Simulation summary

Formula, Space group, Theory, Remark, Magnetic moment per atom [μB/atom]
As2KMoO8, C2/m, r²SCAN+U, -, 0.00
Co10Ge3O16, R-3m, r2SCAN meta-GGA, the magnetic order is undecided, 0.21
HfPt12Sn3, P4/mmm, r2SCAN meta-GGA, -, 0.00
Rh9Te16, P2/m, r²SCAN+rVV10, -, 0.00
BTiW, Fmmm, r2SCAN meta-GGA, -, 0.00
SrLaNiRuO6, Cm, r2SCAN meta-GGA, -, 0.00
IrMgNd4, F-43m, GGA-PBEsol, 4f moments left out, 0.00
AgPb15Te24, P1, r²SCAN+rVV10, -, 0.00
AsCdGeP, I2_12_12_1, r²SCAN+rVV10, -, 0.00
TiMoN2, Pmmn, r2SCAN meta-GGA, -, 0.00
calcite-type scandium orthoborate, R-3c, r²SCAN+U, -, 0.00
Mg3NiO4, I4/mmm, r²SCAN+U, -, 0.00
Cr3V13, Amm2, r2SCAN meta-GGA, -, 0.00
Cu2O4Zn, I4_1/amd, r²SCAN+U+rVV10, -, 0.00
Bi8Cu3Y4, P-4m2, r²SCAN+rVV10, -, 0.00
SnS, Pmn21, r²SCAN+rVV10, -, 0.00
YTaN2, Pnma, r2SCAN meta-GGA, -, 0.00
S2Sc4Si, Cmcm, r²SCAN+rVV10, -, 0.00
Nd2BiN, P4/nmm, r²SCAN+rVV10, 4f moments left out, 0.00
CaN3W, C2/m, r2SCAN meta-GGA, -, 0.00
ScRu4Sn3, I4/mmm, r2SCAN meta-GGA, -, 0.00
CaGe3, I4/mmm, r²SCAN+rVV10, -, 0.00
BiHo2Ni2, Cmmm, r2SCAN meta-GGA, 4f moments left out, 0.00
Ti2VO4, P4322, r²SCAN+U, -, 0.00